DFT results

crystal & symmetry & theory & intrinsic resistivity at 300 K [μΩ cm] \\
\hline
Mg2GaSi & Amm2, #38 & DFT-PBEsol & 14.5 \\